DFT results

Compound  Symmetry  System  lab value  Method  Remark  Result
VMn2  P-3m1  -  -  DFT (PBE)  -  density of states at the Fermi level 1.180 states/eV per atom; mean Fermi velocity 3.282 10⁵ m/s
trigonal ZrNbN2  No. 156  -  -  DFT (PBEsol)  -  density of states at the Fermi level 0.810 states/eV per atom; mean Fermi velocity 2.685 10⁵ m/s
monoclinic FeCo2Ni3  No. 12  -  -  DFT (PBE)  -  density of states at the Fermi level 1.041 states/eV per atom; spin polarisation near the Fermi level -72.39 %; largest spin moment on one atom 2.656 μB
tetragonal La2FeAlO6  No. 123  -  -  DFT-LDA  -  density of states at the Fermi level 0.262 states/eV per atom; spin polarisation near the Fermi level -56.87 %
tetragonal ZrPbS  No. 129  at 1 GPa  -  optB88-vdW  doubtful  density of states at the Fermi level 0.367 states/eV per atom
orthorhombic TiNbO4  No. 65  -  -  DFT (PBE)  -  density of states at the Fermi level 0.670 states/eV per atom
Mn4N  Pm-3m  -  ordered moment = 3.85 μB (ε, for Mn, 77 K, Mn I site, neutron diffraction)  DFT (PBE)  doubtful  density of states at the Fermi level 1.034 states/eV per atom; spin polarisation near the Fermi level 63.04 %; largest spin moment on one atom 3.112 μB
WReO6  -  2D sheet, on the lattice of WMoO6  -  DFT (PBEsol)  -  density of states at the Fermi level 0.233 states/eV per atom
monoclinic Bi7Br3  No. 12  on the lattice of Sb7Br3  -  PBE+D3(BJ)  doubtful  density of states at the Fermi level 0.439 states/eV per atom
orthorhombic Pd5CoSn2  No. 25  at 2.5 GPa  -  DFT-LDA  -  density of states at the Fermi level 0.769 states/eV per atom; spin polarisation near the Fermi level -49.65 %; largest spin moment on one atom 1.479 μB
trigonal TaTiCN  No. 156  -  -  DFT (PBE)  -  density of states at the Fermi level 0.431 states/eV per atom
hexagonal ZrMoP  No. 189  +1.6% biaxial strain in the (0001) plane  -  DFT (PBEsol)  -  density of states at the Fermi level 0.428 states/eV per atom; energy relative to the unstrained cell 9.656 meV/atom; mean in-plane stress, positive in tension 6.258 GPa
cubic WSi2  No. 225  -  -  DFT (PBE)  doubtful  density of states at the Fermi level 0.725 states/eV per atom
ReWS2Se2  P-6m2  -  -  r2SCAN+rVV10  -  density of states at the Fermi level 0.424 states/eV per atom
HfSi  Pm-3m  -  -  DFT (r2SCAN)  -  density of states at the Fermi level 1.188 states/eV per atom
rock-salt TiC  Fm-3m  -  -  PBEsol+SOC  -  density of states at the Fermi level 0.148 states/eV per atom
tetragonal AuBiO2  No. 99  -  -  PBE+D3(BJ)  -  density of states at the Fermi level 0.127 states/eV per atom
hexagonal CrBN2  No. 187  -  -  WC  -  density of states at the Fermi level 0.580 states/eV per atom; mean Fermi velocity 2.004 10⁵ m/s; spin polarisation near the Fermi level -76.89 %; largest spin moment on one atom 0.819 μB
hexagonal Co2Cu2InGa  No. 187  -  -  DFT-LDA  -  density of states at the Fermi level 0.763 states/eV per atom; spin polarisation near the Fermi level -42.05 %; largest spin moment on one atom 0.946 μB
rhombohedral SnSb2O4  No. 166  -  -  r2SCAN+D3(BJ)  -  density of states at the Fermi level 0.161 states/eV per atom
hexagonal SnGe  No. 194  at 6 GPa  -  DFT (r2SCAN)  -  density of states at the Fermi level 0.498 states/eV per atom
cubic CuZnH3  No. 221  -  -  DFT (r2SCAN)  -  density of states at the Fermi level 0.171 states/eV per atom
hexagonal GdCu5  No. 191  +2% biaxial strain in the (0001) plane, other dimensions held  -  DFT (PBEsol)  -  density of states at the Fermi level 0.656 states/eV per atom; spin polarisation near the Fermi level 5.44 %; mean in-plane stress, positive in tension 4.665 GPa
hexagonal Ti3Co3SiGe2  No. 189  -  -  revPBE  -  density of states at the Fermi level 0.862 states/eV per atom; spin polarisation near the Fermi level 10.68 %; largest spin moment on one atom 0.262 μB